DFT results

- SiO2 on the polar faces of 4H-SiC (model 4), Si atom (bonded to 4 C at 1.88 to 1.98 Å; 0.7 Å into the 4H-SiC from the interface at the Si face (0001) of 4H-SiC) in a stack: PBEsol ΔSCF on HSE06 geometries (remark: atoms' shifts narrowly missed their lab check; one small model of the interface; the frozen core made Si's shifts 12% too large in test molecules) Si 2p CLS vs. mean BE inside 4H-SiC 0.04 eV, initial-state contribution to the Si 2p core-level shift relative to the mean line inside the 4H-SiC 0.08 eV, screening contribution to the Si 2p binding energy shift relative to the average in the 4H-SiC interior -0.04 eV
- SiO$_{2}$ layer on the (110) surface of silicon, Si atom (bonded to 3 O at 1.63 to 1.64 Å and 1 Si at 2.38 Å; 1.4 Å from the defect's centre; 5.4 Å into the amorphous SiO2 from the interface) at an O vacancy (charge 0; 4.7 Å into the amorphous SiO2 from the interface) in a stack: HSE06 ΔSCF (remark: atoms' shifts narrowly missed their lab check; one small model of the interface; the frozen core made Si's shifts 12% too large in test molecules) Si 2p core-level shift (CLS) referenced to the same atom in the defect-free cell -0.72 eV